Task: estimate the DFT-r2SCAN result for VLa2AsO8 [I-4m2, tetragonal].
Answer: strong-absorption onset (α = 10 μm⁻¹) 4.200 eV, reflectance at 589 nm 11.73 %, index of refraction at 589 nm 2.042, k (589 nm) 0.000, index of refraction at 193 nm 2.409 and k (193 nm) 0.690

Q: What does DFT-HSE06 give for HgAg2SiSe2Te2 [Aem2, orthorhombic]?
A: The strong-absorption onset (α = 10 μm⁻¹) is 2.175 eV, the reflectance at 589 nm is 31.22 %, the index of refraction at 589 nm is 3.488, the k (589 nm) is 0.380, the index of refraction at 193 nm is 1.978 and the k (193 nm) is 1.901.

Q: What does DFT-PBEsol give for Cd2Ta2O7 [C2/m]?
A: The strong-absorption onset (α = 10 μm⁻¹) is 3.944 eV, the reflectance at 589 nm is 13.23 %, the index of refraction at 589 nm is 2.143, the k (589 nm) is 0.000, the index of refraction at 193 nm is 2.245 and the k (193 nm) is 0.972.

Q: What does DFT-r2SCAN give for Ca4GeTe2S3 [C2, monoclinic]?
A: The strong-absorption onset (α = 10 μm⁻¹) is 2.940 eV, the reflectance at 589 nm is 23.60 %, the index of refraction at 589 nm is 2.890, the k (589 nm) is 0.000, the index of refraction at 193 nm is 1.827 and the k (193 nm) is 1.763.

Task: estimate the DFT-PBEsol result for AgNa5As2 [C2/m, monoclinic].
Answer: strong-absorption onset (α = 10 μm⁻¹) 1.458 eV, reflectance at 589 nm 36.07 %, index of refraction at 589 nm 3.350, k (589 nm) 1.428, index of refraction at 193 nm 0.809 and k (193 nm) 1.591

Q: What does LAK give for ZrTiSi2O8 [I-4m2]?
A: The strong-absorption onset (α = 10 μm⁻¹) is 3.517 eV, the reflectance at 589 nm is 13.77 %, the index of refraction at 589 nm is 2.180, the k (589 nm) is 0.000, the index of refraction at 193 nm is 2.110 and the k (193 nm) is 0.766.

Q: What does DFT-HSE06 give for SnZn2Se4 [P-42m, tetragonal]?
A: The strong-absorption onset (α = 10 μm⁻¹) is 2.861 eV, the reflectance at 589 nm is 21.28 %, the index of refraction at 589 nm is 2.704, the k (589 nm) is 0.141, the index of refraction at 193 nm is 2.342 and the k (193 nm) is 1.796.

Task: estimate the revM06 result for AlGaCu2S4 [Fmm2, orthorhombic].
Answer: strong-absorption onset (α = 10 μm⁻¹) 4.961 eV, reflectance at 589 nm 15.22 %, index of refraction at 589 nm 2.280, k (589 nm) 0.000, index of refraction at 193 nm 2.954 and k (193 nm) 0.596

Task: estimate the DFT-PBEsol result for CaP [P-62m].
Answer: strong-absorption onset (α = 10 μm⁻¹) 1.690 eV, reflectance at 589 nm 30.30 %, index of refraction at 589 nm 3.233, k (589 nm) 0.797, index of refraction at 193 nm 1.553 and k (193 nm) 1.615

Task: estimate the DFT-r2SCAN result for a Zn-for-Mg substitution (site 2 of 2) in beta-MoMgO4 (1-in-4 replacement).
Answer: strong-absorption onset (α = 10 μm⁻¹) 4.309 eV, reflectance at 589 nm 12.99 %, index of refraction at 589 nm 2.127, k (589 nm) 0.000 and index of refraction at 193 nm 2.091

Task: estimate the DFT-HSE06 result for ordered In0.2Ga0.8Sb [Imm2, orthorhombic].
Answer: strong-absorption onset (α = 10 μm⁻¹) 1.824 eV, reflectance at 589 nm 45.14 %, index of refraction at 193 nm 0.935 and k (193 nm) 2.479

Task: estimate the DFT-HSE06 result for ordered Ga0.4Al0.6P [Cm, monoclinic].
Answer: strong-absorption onset (α = 10 μm⁻¹) 3.839 eV, reflectance at 589 nm 24.99 %, index of refraction at 589 nm 2.999, k (589 nm) 0.000, index of refraction at 193 nm 2.272 and k (193 nm) 3.082

Task: estimate the DD-RSH-CAM result for Li4SiGeS6 [Cm].
Answer: strong-absorption onset (α = 10 μm⁻¹) 5.080 eV, reflectance at 589 nm 13.45 %, index of refraction at 589 nm 2.158, k (589 nm) 0.000, index of refraction at 193 nm 3.199 and k (193 nm) 0.780

Task: estimate the TASK result for a Pt-for-Mg substitution in ilmenite-type MgGeO3 [R-3, rhombohedral] (1-in-8 replacement).
Answer: strong-absorption onset (α = 10 μm⁻¹) 4.850 eV, reflectance at 589 nm 8.229 %, index of refraction at 589 nm 1.804, k (589 nm) 0.000, index of refraction at 193 nm 1.955 and k (193 nm) 0.229

Q: What does evGW0@r2SCAN give for Na3KH4S4 [P1, triclinic]?
A: The strong-absorption onset (α = 10 μm⁻¹) is 6.828 eV, the reflectance at 589 nm is 4.827 %, the index of refraction at 589 nm is 1.563, the k (589 nm) is 0.000, the index of refraction at 193 nm is 1.861 and the k (193 nm) is 0.136.

Q: What does DFT-PBEsol give for NbTaSc2O8 [P2, monoclinic]?
A: The strong-absorption onset (α = 10 μm⁻¹) is 3.841 eV, the reflectance at 589 nm is 18.45 %, the index of refraction at 589 nm is 2.506, the k (589 nm) is 0.000, the index of refraction at 193 nm is 1.929 and the k (193 nm) is 1.673.

Task: estimate the TASK result for an In-for-Ga substitution (site 3 of 3) in AlGa5N5As [P3, trigonal] (doped with 20% indium).
Answer: strong-absorption onset (α = 10 μm⁻¹) 4.055 eV, reflectance at 589 nm 18.95 %, index of refraction at 589 nm 2.542, k (589 nm) 0.004, index of refraction at 193 nm 2.511 and k (193 nm) 1.208

Task: estimate the DD-r2SCANH result for Ga2SrS4 [I422, tetragonal].
Answer: strong-absorption onset (α = 10 μm⁻¹) 5.309 eV, reflectance at 589 nm 14.10 %, index of refraction at 589 nm 2.203, k (589 nm) 0.000, index of refraction at 193 nm 3.043 and k (193 nm) 1.140

Task: estimate the DFT-PBEsol result for Ag4B4TeSSe6 [P1, triclinic].
Answer: strong-absorption onset (α = 10 μm⁻¹) 2.335 eV, reflectance at 589 nm 35.18 %, index of refraction at 589 nm 3.909, k (589 nm) 0.154, index of refraction at 193 nm 1.995 and k (193 nm) 1.985

Task: estimate the DFT-HSE06 result for CdSrH4F8 [F222, orthorhombic].
Answer: strong-absorption onset (α = 10 μm⁻¹) 8.843 eV, reflectance at 589 nm 2.397 %, index of refraction at 589 nm 1.366, k (589 nm) 0.000, index of refraction at 193 nm 1.431 and k (193 nm) 0.000

Q: What does DFT-r2SCAN give for AgZnGaS3 [P1]?
A: The strong-absorption onset (α = 10 μm⁻¹) is 3.282 eV, the reflectance at 589 nm is 21.08 %, the index of refraction at 589 nm is 2.690, the k (589 nm) is 0.136, the index of refraction at 193 nm is 2.582 and the k (193 nm) is 1.657.

Q: What does DFT-HSE06 give for Ag4ZnMgSi2S8 [Amm2, orthorhombic]?
A: The strong-absorption onset (α = 10 μm⁻¹) is 4.144 eV, the reflectance at 589 nm is 16.12 %, the index of refraction at 589 nm is 2.342, the k (589 nm) is 0.000, the index of refraction at 193 nm is 2.498 and the k (193 nm) is 1.280.

Q: What does DFT-PBEsol give for SnGe5Se3Te2S [Cm, monoclinic]?
A: The strong-absorption onset (α = 10 μm⁻¹) is 0.862 eV, the reflectance at 589 nm is 69.16 %, the index of refraction at 589 nm is 4.711, the k (589 nm) is 5.338, the index of refraction at 193 nm is 1.196 and the k (193 nm) is 2.174.

Q: What does DFT-r2SCAN give for GaAlBaB2O7 [R3, rhombohedral]?
A: The strong-absorption onset (α = 10 μm⁻¹) is 6.830 eV, the reflectance at 589 nm is 5.300 %, the index of refraction at 589 nm is 1.598, the k (589 nm) is 0.000, the index of refraction at 193 nm is 1.856 and the k (193 nm) is 0.104.